Mo₂VTi₂ (R3̄m) by HSE06 hybrid DFT (remark: doubtful: it includes the strain energy of another functional's geometry) -> formation energy 0.0 eV/atom
Zn₂NiSc₃ (P4/mmm) by PET-OMat-S (machine-learned potential) -> formation energy -0.4 eV/atom
Ru₅Ti (Cmmm) by RPA@r²SCAN -> formation energy -0.1 eV/atom
Ag2Al2SeS3 (C2) by r²SCAN+D4 (remark: doubtful: it includes the strain energy of another functional's geometry) -> formation energy -0.9 eV/atom
Al₂GaIn₂As₅ (I4̄m2) by r2SCAN meta-GGA -> formation energy -0.5 eV/atom
Cu₄SrBa (P6/mmm) by WC (remark: doubtful: it includes the strain energy of another functional's geometry) -> formation energy 0.0 eV/atom
AlInPd₂Pt₂Ti₂ (P4̄m2) by DFT-LDA (remark: doubtful: it includes the strain energy of another functional's geometry) -> formation energy -0.8 eV/atom
GaZnAuTi (Pmmm) by PET-OMAD-S (machine-learned potential) -> formation energy -0.4 eV/atom
Zn₃MgSi₄As₈ (P1) by DFT (PBEsol) -> formation energy -0.2 eV/atom
AlInCd₃S₆ (R3m) by r²SCAN+D3(BJ) -> formation energy -0.8 eV/atom
H₅NBr₂ (Imm2) by PBEsol+D3(BJ) -> formation energy -0.8 eV/atom
GaAl₂Cd₃Sb₃Te₃ (Cm) by DFT-LDA (remark: doubtful: it includes the strain energy of another functional's geometry) -> formation energy -0.2 eV/atom
SrRu3Ga2 (P6/mmm) by PET-OMat-S (machine-learned potential) -> formation energy -0.1 eV/atom
AlRuTa₂N₂ (P4/nmm) by r2SCAN meta-GGA -> formation energy -0.7 eV/atom
Pb5S4Te (P3m1) by optB88-vdW (remark: doubtful: it includes the strain energy of another functional's geometry) -> formation energy -0.5 eV/atom
HfSiGe₂O₈ (Cmmm) by OFR2 (remark: doubtful: it includes the strain energy of another functional's geometry) -> formation energy -2.4 eV/atom
GaAl₃La₂Ca₂Si₄ (Cm) by r²SCAN+SOC (remark: doubtful: it includes the strain energy of another functional's geometry) -> formation energy -0.6 eV/atom
InGaS₂ (R3m) by DFT (PBEsol) -> formation energy -0.4 eV/atom
InTi₂N (R3m) by r2SCAN meta-GGA -> formation energy -1.2 eV/atom
MgZrZn2 (Fm-3m) by revTPSS -> formation energy -0.2 eV/atom
TaCrBa₂SO₅ (I4mm) by HSE06 hybrid DFT (remark: not the ground state) -> formation energy -2.6 eV/atom
GaNi₄Sc (Cmmm) by r²SCAN+rVV10 (remark: doubtful: it includes the strain energy of another functional's geometry) -> formation energy -0.4 eV/atom
A15 GaV₃ by rSCAN -> formation energy -0.2 eV/atom
Ru2Rh2Co (Immm) by PET-OMat-S (machine-learned potential) -> formation energy 0.1 eV/atom
HfGaInMgO₆ (R3) by RPA@r²SCAN -> formation energy -2.7 eV/atom
Ag2CdGeSe3Te (Cm) by DFT (PBEsol) -> formation energy -0.2 eV/atom
NiZn4Cu2 (I4/mmm) by HSE06 hybrid DFT -> formation energy -0.1 eV/atom
GaIrRuTi (F4̄3m) by DFT-LDA -> formation energy -0.8 eV/atom
K2Na2GeO4 (C2/m) by HSE06 hybrid DFT -> formation energy -1.3 eV/atom
Mn2FeB2 (Cmmm) by RPA@PBEsol (remark: doubtful: it includes the strain energy of another functional's geometry) -> formation energy -0.3 eV/atom
BaSnZr2O6 (Imm2) by SevenNet-l3i5+D3(BJ) (machine-learned potential) -> formation energy -2.9 eV/atom
Ga₅NiSc (P4/mmm) by r2SCAN meta-GGA -> formation energy -0.5 eV/atom